Simulation summary

Crystal & Case & Functional & Remark & Ir 4f7/2 XPS peak position on a Fermi-referenced binding-energy scale calibrated with one measured line [eV] & Ir 4f7/2 core-level shift with respect to the substrate line [eV] & Ir 4f7/2 BE shift from the substrate line (initial-state part only) [eV] & Ir 4f7/2 XPS shift due to final-state effects, measured from the substrate's own peak [eV] \\
\hline
bare Ir(111) & surface Ir atom (bonded to 9 Ir, and to W of the adsorbate; level with the adsorbate-free surface's top heavy atom; one of 2 alike) beside reacted W(CO)6 (split into C4O4W (on Ir) and 2 × CO (on Ir)), coverage 0.98 per nm² & r²SCAN ΔSCF on r²SCAN+rVV10 geometries & its lab check passed, but had no case like this; other products may be lower & 60.36 & -0.45 & -0.48 & 0.03 \\